Formula; Symmetry; System; Method; Remark; E_vac − E_VBM [eV]
tetragonal Zn2SnGeAs4(100) slab; I-4; 14.4-Å-thick slab; HSE06; -; 5.36
tetragonal AgAlO2(110) slab; I-42d; 7.0-Å-thick slab; HISS; -; 7.19
monoclinic AcLaS4(010) slab; Cm; 12.9-Å-thick slab; SCAN; -; 4.73
InSiTe3; -; neutral V_Te in a sheet, 30-atom host supercell; SCAN+rVV10; doubtful; 5.37
monoclinic LiScI4; C2/m; 2D slab, 4-layer-thick film; HSE06+D3; -; 6.76
Bi2Sb2STe5; P2/m; sheet, 1 layer; HSE06+D3; -; 5.45
AlB2N3; -; O_N in a sheet, doped with 16.7% oxygen; TASK; doubtful; 4.09
tetragonal Cs2TiBr5I(100) slab; I4mm; 7.7-Å-thick slab; r2SCAN; -; 6.40
cubic Cs2NaAlF6; Fm-3m; (110) surface, 12.1 Å film; r2SCAN; -; 7.40
monoclinic LiTlCl4; C2/m; 2D slab, 2-layer-thick film; r2SCAN+D3(BJ); -; 8.42
orthorhombic LaInPo2(110) slab; Amm2; 9.7-Å-thick slab; r2SCAN; -; 3.76
InGa5TeSe5; Cm; sheet, 1 layer; rVV10; doubtful; 5.75